First-principles data

clean Cu(111) surface, surface Cu atom (bonded to 9 Cu, and to Ge of the adsorbate; 0.1 Å below the adsorbate-free surface's top heavy atom) beside intact adsorbed GeF4, coverage 1.14 per nm²; RPBE ΔSCF on r2SCAN+rVV10 geometries (remark: its lab check passed, but had no case like this; at best metastable, as a reacted form is lower); binding energy of the Cu 2p3/2 photoemission line (zero at the Fermi level, calibrated using one measured line): 932.99 eV; Cu 2p3/2 core-level shift with respect to the substrate line: 0.18 eV